DFT results

| Formula | Symmetry | System | Method | Remark | Result |
|---|---|---|---|---|---|
| tantalum disilicide | P6222 | solute Ca atoms, element-rich limits at μi = μi(pure element) or where a vacancy formation energy reaches zero, other compounds neglected | RPBE on r2SCAN geometries | the same calculation in r2SCAN missed its lab check | activation energy for Si-vacancy-mediated diffusion at equilibrium under Ta-rich conditions, referenced to the most stable site 1.80 eV; equilibrium Ea for Si-vacancy-assisted diffusion from the ground-state site, Si-rich 4.47 eV |
| C diffusion along the Σ5(310)[001] symmetric tilt GB in bcc W | - | - | DFT-PBEsol | the same calculation in r2SCAN missed its lab check | energy of substitutional C relative to the lowest-energy C configuration there 2.59 eV; E(C_i) − E(most stable C state there) 0.00 eV |
| amorphous Ga2O3 (a-Ga2O3) | - | O atom (bonded to 3 Ga; 3.44 Å from the defect) at an O vacancy holding two H (charge 0; as two H on metals; the missing O was bonded to 3 Ga; nearest metals Ga at 1.7 Å, Ga at 2.1 Å, Ga at 2.9 Å, Ga at 3.2 Å and Ga at 3.5 Å) | HSE06 on r2SCAN geometries | such values missed their lab check; a learned potential made the glass | ¹⁷O quadrupolar coupling constant C_Q 6.09 MHz |
| slab of hexagonal wurtzite Al0.75Y0.25N(0001) in contact on both sides with the (0001) surface of short-circuited hafnium electrodes | - | single-domain film 8 cation planes thick, less abundant cation ordered in zigzag chains, hexagonal close-packed hafnium strained to match the film | RPBE on r2SCAN+rVV10 geometries | the same calculation in HSE06 missed its lab check; the electrode is strained by up to 5.0%; an interface reacted; a band edge may be pinned at the Fermi level | electron Schottky barrier height with polarization pointing away from the interface 0.24 eV; electron barrier Φe at the interface with positive bound polarization charge 0.78 eV; hole injection barrier at the electrode from which the polarization points away 2.61 eV; Schottky barrier for holes ΦBp (P toward the contact) 2.08 eV |
| α-cristobalite SiO2(101) with 4.9 single silanols per nm² | - | Ga atom (in ClGa; bonded to Cl, and to 2 O of the surface) of the adsorbed product of the step O-GaCl2* + H → O-GaCl* + HCl (earlier: GaCl3 monomer binds at O-H and loses Cl as HCl), coverage 0.61 per nm² | HSE06 ΔSCF on r2SCAN+rVV10 geometries | its lab check passed, but had no case like this; its calibration, in a metal, may not carry over; the product may have lower forms; about the mean of a spin-split line | BE(Ga 2p3/2) relative to E_vac of the surface prior to adsorption (single-line experimental calibration) 1124.34 eV |
| CuAu-type In0.5Ga0.5As | - | S_As center, chemically ordered alloy, most stable configuration at every charge state | hybrid DFT (HSE06) | not checked against measurements | formation energy relative to the unstrained crystal at -1.5% hydrostatic volume strain, charge +1, Fermi energy at the valence band edge -11 meV; formation energy relative to the unstrained crystal at +1.5% hydrostatic volume strain, charge +1, Fermi energy at the valence band edge 10 meV; change in defect formation energy at -2% biaxial strain in the (001) plane for charge state +1, with the Fermi level at the VBM 54 meV; change in defect formation energy at +2% biaxial strain in the (001) plane for charge state +1, with the Fermi level at the VBM -21 meV; change in defect formation energy at -1% strain under uniaxial stress along [100] of the tetragonal cell for charge state +1, most favorable orientation, Fermi level at the VBM 47 meV; change in defect formation energy at +1% strain under uniaxial stress along [100] of the tetragonal cell for charge state +1, most favorable orientation, Fermi level at the VBM 16 meV |
| SiHCl3 adsorbed on Ni/Si-terminated NiSi(111) precovered with 7.8 Ni per nm² | - | 1.16 nm² cell | rev-vdW-DF2 | this method missed its lab check on clean surfaces; an adsorbed state may be short-lived; it may split as it lands; it binds differently on the clean surface | E_ads − E_ads(clean surface), positive if weaker -1.19 eV |
| gas-phase protolysis WH(NH2)Cp2 + NH3 → W(NH2)2Cp2 + H2 | - | - | transition-state theory with Eckart tunneling on PBE0-D3(BJ)//ωB97X-D3(BJ) | the same calculation in ωB97M-V missed its lab check on rates | log₁₀ of the rate coefficient in cm³ molecule⁻¹ s⁻¹ at 100 °C in the high-pressure limit -37.3; log₁₀ of the rate coefficient in cm³ molecule⁻¹ s⁻¹ at 200 °C in the high-pressure limit -32.3; log₁₀ of the rate coefficient in cm³ molecule⁻¹ s⁻¹ at 300 °C in the high-pressure limit -29.0; log₁₀ of the rate coefficient in cm³ molecule⁻¹ s⁻¹ at 400 °C in the high-pressure limit -26.6 |